Computed values

crystal & space group & functional & result \\
\hline
Rh6MnHf & P4/mmm & DFT (r2SCAN) & magnitude of the Mn quadrupole coupling constant 2.62 MHz; highest nuclear quadrupole resonance frequency of manganese 0.786 MHz \\
ZnCu3F7 & R3m & r2SCAN+U & mean atoms-in-molecules (AIM) basin volume for Cu 11.5 Å3; mean atoms-in-molecules (AIM) basin volume for Zn 11.6 Å3; mean atoms-in-molecules (AIM) basin volume for F 15.2 Å3 \\